Ag2BaO2 in No. 164 by PBEsol (remark: doubtful) => density of states within about 0.2 eV of the Fermi level 0.057 states/eV per atom
Os2MgZn4Ga in R-3m by WC => density of states within about 0.2 eV of the Fermi level 0.397 states/eV per atom
InGeSbTe4 in No. 119, at 4 GPa by PBE => density of states within about 0.2 eV of the Fermi level 0.354 states/eV per atom
Hg2La in No. 191, -3% biaxial strain in the (0001) plane by revPBE => density of states within about 0.2 eV of the Fermi level 0.873 states/eV per atom, mean Fermi velocity 4.210 10⁵ m/s